{"compound": "BiSnSbSe4", "system": "ultrathin sheet", "method": "DFT-PBEsol", "remark": "doubtful", "ionization energy [eV]": 5.50}
{"compound": "Sn4ZrHfS12", "system": "ultrathin sheet", "method": "DFT-PBE", "ionization energy [eV]": 6.66}
{"compound": "SnSSe", "system": "ultrathin sheet, +0.75% in-plane uniaxial strain perpendicular to the shortest lattice vector", "method": "DFT-r2SCAN", "remark": "doubtful", "ionization energy [eV]": 6.70}
{"compound": "Bi2SnTe4", "system": "ultrathin sheet", "method": "DFT-r2SCAN", "ionization energy [eV]": 5.26}
{"compound": "YLaGeI2", "system": "ultrathin sheet, both in-plane lattice constants changed by -1.5%", "method": "DFT-r2SCAN", "remark": "doubtful", "ionization energy [eV]": 4.98}
{"compound": "GaInS2", "system": "ultrathin sheet", "method": "DFT-PBEsol", "remark": "doubtful", "ionization energy [eV]": 6.55}
{"compound": "Ge2BiSb3Te8", "system": "sheet, +1.5% biaxial strain in its plane", "method": "PBE0@PBE", "remark": "doubtful", "ionization energy [eV]": 5.16}
{"compound": "Hf4ZrSe10", "system": "sheet", "method": "DFT-PBEsol", "ionization energy [eV]": 5.47}
{"compound": "MoS2", "system": "ultrathin sheet", "method": "DFT-PBE", "ionization energy [eV]": 5.94}
{"compound": "In2TeSe", "system": "ultrathin sheet, both in-plane lattice constants changed by +3%", "method": "DFT-PBEsol", "remark": "doubtful", "ionization energy [eV]": 5.76}
{"compound": "GaSbSe3", "system": "ultrathin sheet", "method": "HSEsol", "remark": "doubtful", "ionization energy [eV]": 5.87}
{"compound": "CdPbO2", "system": "sheet, -1% biaxial strain in its plane", "method": "rev-vdW-DF2", "remark": "doubtful", "ionization energy [eV]": 4.15}
{"compound": "PtSe2", "system": "ultrathin sheet, +4% in-plane uniaxial strain perpendicular to the shortest lattice vector", "method": "DFT (LDA)", "ionization energy [eV]": 5.83}
{"compound": "Ga6Te3Se2S", "system": "ultrathin sheet, uniaxial strain of +3% parallel to the shortest primitive vector", "method": "DFT-r2SCAN", "remark": "doubtful", "ionization energy [eV]": 5.75}
{"compound": "ScBiSeTe2", "system": "ultrathin sheet, uniaxial strain of +2.4% parallel to the shortest primitive vector", "method": "DFT-r2SCAN", "ionization energy [eV]": 5.63}
{"compound": "GaP", "system": "sheet", "method": "RPBE", "ionization energy [eV]": 5.19}
{"compound": "SnPtSe4", "system": "sheet, +0.5% biaxial strain in its plane", "method": "DFT-PBEsol", "ionization energy [eV]": 5.48}
{"compound": "ZnSnSSe", "system": "ultrathin sheet", "method": "DFT-PBEsol", "remark": "doubtful", "ionization energy [eV]": 4.90}
{"compound": "W2Se3Te", "system": "ultrathin sheet, both in-plane lattice constants changed by +2%", "method": "DFT-PBE", "remark": "doubtful", "ionization energy [eV]": 5.26}
{"compound": "HfS2", "system": "sheet", "method": "DFT-PBE", "ionization energy [eV]": 6.40}
{"compound": "Mo2S3Te", "system": "sheet", "method": "DFT-r2SCAN", "ionization energy [eV]": 5.60}
{"compound": "SnPbAs2", "system": "ultrathin sheet", "method": "DFT-PBE", "remark": "doubtful", "ionization energy [eV]": 4.21}
{"compound": "AsSbSTe2", "system": "ultrathin sheet, both in-plane lattice constants changed by +0.8%", "method": "RPBE", "remark": "doubtful", "ionization energy [eV]": 5.62}
{"compound": "ZrHfS4", "system": "ultrathin sheet", "method": "LAK", "ionization energy [eV]": 6.82}
{"compound": "GeS2", "system": "ultrathin sheet", "method": "DFT-HSE06", "ionization energy [eV]": 6.44}
{"compound": "PbSe", "system": "sheet, -2% biaxial strain in its plane", "method": "DFT (LDA)", "ionization energy [eV]": 4.32}
{"compound": "GaIn3Te4", "system": "ultrathin sheet", "method": "DFT-PBEsol", "remark": "doubtful", "ionization energy [eV]": 5.48}
{"compound": "GeSb2SeTe3", "system": "ultrathin sheet", "method": "PBE0@PBE", "remark": "doubtful", "ionization energy [eV]": 6.12}
{"compound": "GeS", "system": "ultrathin sheet", "method": "PBE0@PBE", "ionization energy [eV]": 5.86}
{"compound": "GeSb2STe3", "system": "ultrathin sheet, +1.6% uniaxial strain along the shortest lattice vector, other dimensions fixed", "method": "DFT-HSE06", "remark": "doubtful", "ionization energy [eV]": 4.65}
{"compound": "In2SeS", "system": "ultrathin sheet", "method": "DFT (LDA)", "remark": "doubtful", "ionization energy [eV]": 6.47}
{"compound": "In6TeSSe4", "system": "ultrathin sheet, +3.2% in-plane uniaxial strain perpendicular to the shortest lattice vector, other dimensions fixed", "method": "DFT-PBE", "remark": "doubtful", "ionization energy [eV]": 5.76}